Calculated properties

Within HSE06, Ge3Si (R3m) is found to have a computed Eg of 0.89 eV.